compound & symmetry & system & theory & remark & result \\
\hline
c-In2O3 & - & Mg_In-Ge_In, charge +1, spin 1/2, on the In site with 6 O at a mean 2.18 Å and the In site with 6 O at a mean 2.19 Å, about C1 symmetry, nucleus: O with 1 Mg at 2.09 Å and 3 In at 2.21 to 2.23 Å, 2.53 Å from the atom with the most spin & PBEsol on HSE06 geometries & a lower, rearranged state exists & ¹⁷O A_iso -19.7 MHz; ¹⁷O anisotropic hfi parameter (A∥ − a)/2 -33.1 MHz; ¹⁷O quadrupole coupling constant -3.05 MHz; net unpaired spin inside the atomic Voronoi polyhedron 0.212 electrons \\
pristine (111) facet of Al & - & ordered monolayer of the thiol C12H10S (R-SH → RS* + ½ H2, R = biphenyl-4-yl), packing density 4.84 molecules/nm², 2 per supercell & BEEF-vdW on rev-vdW-DF2 geometries & not checked against measurements & WF of the uncoated surface 4.27 eV \\
tungsten on the hafnium site near the a-HfO2/1L-WS2 interface & - & distance to interface 1 = 2.3 Å, in a-HfO2, O coordination number 6 & HSE06+D3(BJ) & one site in one model; this method missed its lab check & isotropic part of the 183W hyperfine tensor at the atom with the largest spin, charge state +1 10.6 MHz \\
(-111) facet of monoclinic HfO2 hydroxylated to 2.3 terminal and 2.3 bridging OH sites per nm² & - & band of the C-C stretch of CH3 bonded to C (mixed with the rock of CH3 bonded to C; bend of CH bonded to two C and Ru; the lower in wavenumber of 2 such; one mode per cell) at the reacting site after the step O-H* + Ru(EtCp)(dmpd) → O-Ru(EtCp)* + Hdmpd (dmpd = 2,4-dimethylpentadienyl), in-plane cell area of 1.3 nm² & r2SCAN+rVV10 & the product may have lower forms & average length of the stretching bonds 1.522 Å; Cartesian interatomic force constant along the bond 18.7 eV/Å²; weight of the assigned motion in the band 35 % \\
the gas-phase abstraction SiH(CH3)3 + Cl → Si(CH3)3 + HCl & - & - & ωB97M-V//ωB97X-D3(BJ) & - & heat of reaction ΔH at 298 K -31.5 kJ/mol; reaction free energy ΔG at 100 °C and 1 bar -41.7 kJ/mol; reaction free energy ΔG at 200 °C and 1 bar -44.4 kJ/mol; reaction free energy ΔG at 300 °C and 1 bar -47.0 kJ/mol; reaction free energy ΔG at 400 °C and 1 bar -49.5 kJ/mol \\
amorphous-phase Mo36Si24C40 & - & static configuration from a melt quench & LDA + Kubo-Greenwood on PBEsol geometries & the same calculation in r2SCAN missed its lab check on glasses; glasses richer in Si come out far too low; some light atoms bonded to each other; a learned potential made the glass & residual electrical resistivity 244 μΩ·cm \\
Zr substituting for Co at the coincidence interface of Si-terminated CoSi2(111) with Ta-terminated WC-type TaN(0001) & - & one solute atom per 0.86 nm², matched at 7:12 surface cells, rotated by 10.9°, TaN strained by -2.2% and -2.2% & r²SCAN & not checked against measurements; an idealized interface, with no sites tried inside the TaN; the conductor would break within itself first & free-surface segregation energy from its most stable form, off the lattice sites beside an empty Co site, in bulk CoSi2 (negative if bound) (solute on the TaN fracture surface) -1.52 eV \\
amorphous gallium zinc oxide with an atomic Ga:Zn ratio of 2:1 & - & Ga atom (neighbours O at 1.84, 1.89, 1.91 and 1.94 Å; nearest metal Zn at 2.98 Å; 4.87 Å from the defect) at an O vacancy (charge +1; the missing O was bonded to 2 Ga and 1 Zn; nearest metals Ga at 1.9 Å, Zn at 2.5 Å, Zn at 2.9 Å, Ga at 3.2 Å and Ga at 3.5 Å) & r²SCAN & not checked against measurements; a learned potential made the glass; this method's Ga and In couplings were 30 to 70% too small in two measured radicals; the isotropic part lacks core polarization; this form is never the stable one in HSE06 & a_iso for ⁶⁹Ga 64.6 MHz; smallest-magnitude principal value of the ⁶⁹Ga hyperfine tensor 62.2 MHz; intermediate-magnitude ⁶⁹Ga A-tensor principal component 62.6 MHz; largest-magnitude principal component of the gallium-69 hyperfine interaction 68.9 MHz \\
WOCl4 adsorbed at 3.2 N(CH3)2 nm⁻² precoverage on the Si-terminated tetragonal WSi2(112) surface & - & in-plane cell area 1.24 nm² & r2SCAN+rVV10//rev-vdW-DF2 & the same calculation in rev-vdW-DF2 missed its lab check on clean surfaces & adsorbate binding energy (negative = attractive) -2.44 eV \\
hydroxylated monoclinic ZrO2(-111), with 4.5 bridging OH per nm² & - & C atom (bonded to 3 H and Pt; one of 3 alike) of intact adsorbed Pt(MeCp)Me3, coverage 0.75 per nm² & HSE06 ΔSCF on r2SCAN+rVV10 geometries & not checked against measurements & core-level C 1s binding-energy shift (relative to C bonded to 3 H and Pt in gaseous Pt(MeCp)Me3) -0.57 eV \\
4H-CSi & P63mc & Ti_Si-P_C, on the quasi-cubic site of C and the quasi-cubic site of Si, net spin 0 μB at charge +1 and 1 μB at charge 0 & HISS & such values missed their lab check & Franck–Condon energy E_FC in final charge state +1, from the ground-state geometry of initial charge state 0 0.43 eV; dimensionless Huang–Rhys coupling constant S for the defect relaxing in charge state +1 from its charge 0 geometry 6.4; effective phonon energy ħΩ in charge state +1, along the +1/0 configuration coordinate 61 meV; Franck–Condon energy E_FC in final charge state 0, from the ground-state geometry of initial charge state +1 0.44 eV; dimensionless Huang–Rhys coupling constant S for the defect relaxing in charge state 0 from its charge +1 geometry 6.6; effective phonon energy ħΩ in charge state 0, along the +1/0 configuration coordinate 60 meV \\
AlOF (amorphous) & - & ligand transfer F* + SOCl2 → Cl* + SOFCl, which hands Cl to a top Al atom (originally bonded to 4 F and 2 O), surface area of 1.39 nm² per cell & transition-state theory on RPBE//r2SCAN+rVV10 & r2SCAN+rVV10 missed its lab check on barriers; a higher saddle may lie on the way; a lower path may exist; one site of one small amorphous model; the barrier may be largely the molecule's release from another site; the starting site has a lower form & log10 of the rate per vacant site in s⁻¹ for barrier crossing from the gas phase, 1 Torr and 150 °C -18.7; log10 of the rate per vacant site in s⁻¹ for barrier crossing from the gas phase, 1 Torr and 250 °C -15.2; log10 of the rate per vacant site in s⁻¹ for barrier crossing from the gas phase, 1 Torr and 350 °C -12.7 \\